DFT results

Formula & Case & Method & Remark & Bader net charge q$_B$ of Pt at the top of the migration barrier [e] & M$_{tot}$ at the migration TS [μ_B] & d$_{min}$(Pt–X), X = any atom, migration saddle point [Å] & Strain energy of the amorphous host at the migration saddle point [eV] \\
\hline
amorphous Si$_2$N$_2$O with one added Pt atom & charge 0, mean over cells & r²SCAN & a learned potential made the glass & -0.25 & 0.0 & 2.05 & 1.88 \\